formula; space group; system; method; remark; result
trigonal Mg3RhAl3Si2; P31m; Rh_Si^0, 54-atom cell, chemical potentials of the pure elements; BEEF-vdW; doubtful: it includes the strain energy of another functional's geometry; formation energy -1.1 eV
Pt3In7; Im-3m; Sn substituting for Pt, 1 in 12; r²SCAN+rVV10; -; substitution energy E_sub 2.5 eV
Ru4Zn2SnGe; P4/mmm; Mg substituting for Sn, 1 in 4; r2SCAN; -; substitution energy E_sub 0.6 eV
monoclinic Si4GeCSn2; Pm; -; PBEsol; -; E_f 0.3 eV atom⁻¹
monoclinic YZr5N6; C2/m; (010) facet, 14.6-Å-thick slab; PBEsol; -; WF 2.8 eV
cubic ordered Ba0.5Sr0.5Cd2; F-43m; -; r²SCAN+rVV10; doubtful: it includes the strain energy of another functional's geometry; E_f -0.3 eV atom⁻¹
tetragonal InSn2; I4/mmm; (001) facet, 22.1-Å-thick slab; WC; -; density of states within about 0.2 eV of the Fermi energy 0.526 states/eV per atom
monoclinic Ag5Cu; Cm; -; PET-MAD-S 1.6 (machine-learned potential); without LO-TO splitting; highest Γ-point phonon frequency 178 1/cm
BaSrTe2; R3m; (11-20) surface, 4.7 Å film; HSE06; -; computed direct band gap 2.542 eV
tetragonal LiCuAl2Se4; I-42m; -; PBEsol; doubtful; orientationally averaged effective hole mass (harmonic average) 0.578 m₀
monoclinic Cs2MoO2S2; C2/c; (001) facet, 4.4-Å-thick slab; LDA; -; electron affinity (EA) 2.8 eV
orthorhombic NbW3; Immm; -; MACE-MPA-0 (machine-learned potential); -; cell volume per atom 17 Å³ per atom